Computed values

Compound & Symmetry & System & Method & Remark & Lattice thermal conductivity within one 100 nm grain (a) [W/(m K)] & Lattice thermal conductivity within one 100 nm grain (b) [W/(m K)] & Lattice thermal conductivity within one 100 nm grain (c) [W/(m K)] \\
\hline
yttrium copper tungsten oxide YCuW2O8 & P2/c, No. 13 & at 300 K & r2SCAN & - & 2.0 & 0.96 & 1.5 \\
SrLaON & R3m, No. 160 & at 300 K & r2SCAN & - & 4.8 & 4.8 & 3.0 \\
Ag2MgGeS4 & Pmn2_1, No. 31 & at 300 K & r2SCAN & - & 1.1 & 0.51 & 0.68 \\
Cu3VSeS3 & R3m, No. 160 & at 300 K & r2SCAN & - & 4.0 & 4.0 & 4.0 \\
Ca6TeSe5 & C2/m, No. 12 & at 300 K & r2SCAN+rVV10 & - & 4.6 & 4.2 & 4.8 \\
ScMo2O7F & P2/c, No. 13 & at 600 K & r2SCAN & - & 3.1 & 2.0 & 2.9 \\
ScSeS & C2/m, No. 12 & at 300 K & r2SCAN & - & 1.3 & 6.0 & 6.9 \\
Li4Sr3Ge2N6 & C2/m, No. 12 & at 300 K & r2SCAN & - & 2.2 & 1.7 & 2.1 \\
AuSe2O5 & C2/c & at 300 K & r2SCAN+rVV10 & - & 1.5 & 2.1 & 2.4 \\
CaTiTeO6 & P-31c, No. 163 & at 600 K & r2SCAN & - & 3.5 & 3.5 & 1.8 \\
Zn2SiO4 & I-42d, No. 122 & at 300 K & r2SCAN & - & 5.9 & 5.9 & 5.7 \\
potassium barium copper sulfide K3BaCu7S6 & C2/m, No. 12 & at 300 K & r2SCAN & - & 0.93 & 0.86 & 0.69 \\
CsZn4(BO3)3 & P2/c & at 600 K & r2SCAN & - & 0.84 & 1.2 & 0.81 \\
SrGeV2O8 & C2/c, No. 15 & at 600 K & r2SCAN & - & 1.4 & 2.1 & 1.5 \\
inverse spinel CuGa2O4 & Imma & at 600 K & r2SCAN & - & 7.0 & 7.8 & 4.3 \\
BeGeN2 & I-42d & at 300 K & r2SCAN & - & 24 & 24 & 28 \\
NaPrO2 & I41/amd & at 300 K & r2SCAN & - & 3.9 & 3.9 & 4.1 \\
TeSeF & P-1, No. 2 & at 300 K & r2SCAN+rVV10 & metallic, and in good metals electrons carry most of the heat; the lattice part leaves out scattering by electrons, so may be too high & 4.8 & 1.3 & 1.4 \\
CuVF6 & P-1 & at 300 K & r2SCAN & - & 3.5 & 2.7 & 5.0 \\
calcium platinum oxide Ca2Pt3O8 & R-3m, No. 166 & at 600 K & r2SCAN & - & 9.0 & 9.0 & 3.8 \\
LaV(PO4)2 & C2, No. 5 & at 300 K & r2SCAN+U & - & 2.1 & 3.1 & 1.8 \\
Ga2GeO4 & Ama2, No. 40 & at 600 K & r2SCAN & - & 1.5 & 1.4 & 2.2 \\
SrMoSbO6 & P-31c, No. 163 & at 300 K & r2SCAN+U & - & 2.9 & 2.9 & 1.6 \\
hafnium vanadium fluoride HfV2F8 & C2/m, No. 12 & at 600 K & r2SCAN+U & - & 1.7 & 2.6 & 2.3 \\